r2SCAN gives Nb6InBi (space group Pm-3) an interband ε2 (3 eV) of 21 and an interband ε2 (5 eV) of 9.7.
r2SCAN gives Nb₂Rh₃In₂ (space group R3̄m) a unscreened plasma energy of free electrons of 2.58 eV, a least unscreened plasma energy over polarisations of 2.44 eV, a lowest plasmon of 12.10 eV, a sunlight absorbed by an opaque piece of 47 %, a daylight through a 10 nm film of 23 % and a width of hyperbolic range of 0.00 eV.